Simulation summary

BaMg<sub>2</sub>AsBi in Cm by DFT-HSE06 => lattice constant a 8.098 Å, lattice parameter b 4.680 Å, lattice parameter c 8.012 Å, density ρ 5.139 g/cm^3, mean NN distance 2.895 Å, As–neighbour distance averaged over the 4 closest atoms 2.781 Å